Calculations on ordered Ba$_{1.5}$Sr$_{0.5}$CoPdN (space group No. 69) with SevenNet-0 (machine-learned potential) yield a formation energy from the elements of -0.44 eV/atom.